DFT results

An O atom (bonded to 1 In, 2 Ga and 1 Zn; 2.58 Å from the defect) at an O vacancy holding one H (charge -1; as H on metal; the missing O was bonded to 1 In, 1 Ga and 1 Zn; nearest metals In at 1.5 Å, Ga at 1.6 Å, Ga at 2.6 Å, Ga at 3.5 Å and Ga at 3.6 Å) in amorphous InGaZnO₄ was studied in r2SCAN (remark: such values missed their lab check; a learned potential made the glass; the structure isn't a minimum in HSE06; metals trap two of the electrons, and in HSE06 such forms are almost never as stable as charge +1), where its quadrupole coupling C_Q of ¹⁷O equals 2.75 MHz and its field-gradient asymmetry η equals 0.52.
Within LAK on r2SCAN geometries, an O atom (of a hydroxyl; neighbours Ga at 2.06 Å (which has 5 O), In at 2.12 Å (5 O), Zn at 2.21 Å (4 O); H at 0.980 Å; 0.98 Å from the defect) at interstitial H (charge -1; as a hydroxyl; nearest metals In at 2.5 Å, Zn at 2.6 Å, Ga at 2.6 Å, In at 2.6 Å and In at 3.0 Å) in a-InGaZnO (In:Ga:Zn = 2:1:1) (remark: such values missed their lab check; a learned potential made the glass; it may ionize in a larger cell; metals trap two of the electrons, and in HSE06 such forms are almost never as stable as charge +1; includes a lasting rearrangement of the glass) is found to have a quadrupole coupling C_Q of ¹⁷O of -5.38 MHz and a field-gradient asymmetry η of 0.28.